| formula | system | functional | remark | Bader charge of the Al atom [e] | Σq_Bader over the ligands [e] | outward relaxation of the Al atom [Å] | bond length from the Al atom to its nearest bonded surface atom [Å] | number of remaining Al–surface bonds |
|---|---|---|---|---|---|---|---|---|
| fivefold-coordinated site on the α-AlF₃ (011̄2) surface | top Al atom (originally bonded to 5 F) carrying 3 CH3COO (the surface has 3 F fewer), 1.92 nm² surface cell | r2SCAN+rVV10 | a state may be metastable | 2.64 | -2.53 | 0.45 | 1.75 | 3 |